{"compound": "a-InGaZnO (In:Ga:Zn = 4:1:1)", "system": "O atom (bonded to 2 In and 1 Zn; 3.73 Å from the defect) at an O vacancy holding two H (charge +2; as one H on metal and a hydroxyl; the missing O was bonded to 4 In; nearest metals In at 2.1 Å, In at 2.3 Å, In at 2.5 Å, In at 2.6 Å and Ga at 3.3 Å)", "method": "LAK on r2SCAN geometries", "remark": "such values missed their lab check; a learned potential made the glass", "oxygen-17 quadrupolar coupling C_Q [MHz]": 4.68}